Calculated properties

formula  symmetry  method  remark  result  measured
chalcopyrite SnCdAs2  -  DFT (PBEsol)  -  wavenumber of the lowest-lying optical phonon at the Brillouin zone centre (negative if imaginary) 40.03 1/cm; orientation-averaged phonon thermal conductivity at 300 K 7.917 W m-1 K-1; κ_L perpendicular to c at 300 K 7.905 W m-1 K-1; κ_L,c(300 K) 7.940 W m-1 K-1; mean phonon thermal conductivity κ_ph at 300 K, excluding phonon-isotope scattering 8.063 W m-1 K-1  thermal conductivity = 4 W/(m K) (298 K), thermal conductivity = 4 W/(m K) (chalcopyrite, 300 K)
AuPO4  C2/c  DFT (r2SCAN)  doubtful: two programs disagree under PBEsol  mean linear thermal expansivity at 300 K 6.024 ×10⁻⁶ K⁻¹  -
MoIrSi  Imma  BEEF-vdW  -  electronic DOS in a window of about ±0.2 eV centered on the Fermi energy 0.573 states/eV per atom  -
NiTa  P4/nmm  MS-PBEl  -  E_form -0.23 eV per atom  -